Calculated properties

InGa2Sb3 (No. 156) by PBEsol (remark: without LO-TO splitting) => highest optical phonon frequency at Γ 212 cm^-1
VMoH (No. 8) by SevenNet-0 (machine-learned potential) (remark: without LO-TO splitting) => highest optical phonon frequency at Γ 1361 cm^-1
Ga4AlSb5 (No. 160) by SevenNet-l3i5+D3(BJ) (machine-learned potential) (remark: without LO-TO splitting) => highest optical phonon frequency at Γ 302 cm^-1
In3Ga2P3As2 (Cm) by PBE (remark: without LO-TO splitting) => highest optical phonon frequency at Γ 335 cm^-1
HfWN2 (No. 187) by PBE (remark: without LO-TO splitting) => highest optical phonon frequency at Γ 566 cm^-1
Hf2Zr2S5Se3 (No. 8) by PET-OMAD-S+D3(BJ) (machine-learned potential) (remark: without LO-TO splitting) => highest optical phonon frequency at Γ 327 cm^-1
In3PAsSb (No. 44) by PBE (remark: without LO-TO splitting) => highest optical phonon frequency at Γ 272 cm^-1
Ba6SiGeI4 (No. 43) by PBE (remark: without LO-TO splitting) => highest optical phonon frequency at Γ 212 cm^-1
GaAlSb2 (No. 8) by PET-OMat-S (machine-learned potential) (remark: without LO-TO splitting) => highest optical phonon frequency at Γ 220 cm^-1
TaNbN (No. 156) by PBEsol (remark: without LO-TO splitting) => highest optical phonon frequency at Γ 560 cm^-1
Fe5Ni (R-3m) by PBE (remark: without LO-TO splitting) => highest optical phonon frequency at Γ 289 cm^-1
Li5Al4 (No. 164) by SevenNet-0 (machine-learned potential) (remark: without LO-TO splitting) => highest optical phonon frequency at Γ 321 cm^-1
Si3Ge2Sn (No. 156) by PET-OMat-S (machine-learned potential) (remark: without LO-TO splitting) => highest optical phonon frequency at Γ 453 cm^-1
Mn2ZnAl (No. 123) by PET-OMat-S (machine-learned potential) (remark: without LO-TO splitting) => highest optical phonon frequency at Γ 312 cm^-1
WMo2CrN4 (No. 164) by PET-OMat-S (machine-learned potential) (remark: without LO-TO splitting) => highest optical phonon frequency at Γ 573 cm^-1
PdNiGe2 (No. 31) by PET-OMat-S (machine-learned potential) (remark: without LO-TO splitting) => highest optical phonon frequency at Γ 254 cm^-1
Mg2Hg2ZnTe5 (Cm) by PBEsol (remark: without LO-TO splitting) => highest optical phonon frequency at Γ 261 cm^-1
Cd4ZnTe5 (No. 44) by bond-order (force field) (remark: without LO-TO splitting) => highest optical phonon frequency at Γ 230 cm^-1
Fe2Ni (No. 139) by PET-OMat-S (machine-learned potential) (remark: without LO-TO splitting) => highest optical phonon frequency at Γ 278 cm^-1
Li2CaSi (No. 123) by PBE (remark: without LO-TO splitting) => highest optical phonon frequency at Γ 410 cm^-1
Ta2W2CN3 (No. 44) by PET-OMat-S (machine-learned potential) (remark: without LO-TO splitting) => highest optical phonon frequency at Γ 680 cm^-1
TiVCo2Si2 (No. 11) by MACE-MPA-0 (machine-learned potential) (remark: without LO-TO splitting) => highest optical phonon frequency at Γ 428 cm^-1
C (No. 69), 2D form, 2 layers thick by rVV10 (remark: without LO-TO splitting) => highest optical phonon frequency at Γ 1554 cm^-1
Pt2GeSi (No. 11) by PET-OMAD-S (machine-learned potential) (remark: without LO-TO splitting) => highest optical phonon frequency at Γ 380 cm^-1
YSc2AlN4 (No. 160) by LDA (remark: without LO-TO splitting) => highest optical phonon frequency at Γ 676 cm^-1
Hf2Zr2N3 (No. 160) by PET-MAD-S 1.6 (machine-learned potential) (remark: without LO-TO splitting) => highest optical phonon frequency at Γ 572 cm^-1
HfZrS3Se (No. 6) by PBE+D3(BJ) (remark: without LO-TO splitting) => highest optical phonon frequency at Γ 317 cm^-1
CoNiB2 (No. 38) by PET-OMat-S (machine-learned potential) (remark: without LO-TO splitting) => highest optical phonon frequency at Γ 724 cm^-1
Hf3C2N (No. 12) by PET-MAD-S 1.6 (machine-learned potential) (remark: without LO-TO splitting) => highest optical phonon frequency at Γ 668 cm^-1
In4GaP5 (No. 44) by PBEsol (remark: without LO-TO splitting) => highest optical phonon frequency at Γ 350 cm^-1
Ru2PAs (Pmn21) by PET-MAD-S 1.6 (machine-learned potential) (remark: without LO-TO splitting) => highest optical phonon frequency at Γ 383 cm^-1
ZrSn3S8 (No. 12) by SevenNet-l3i5+D3(BJ) (machine-learned potential) (remark: without LO-TO splitting) => highest optical phonon frequency at Γ 333 cm^-1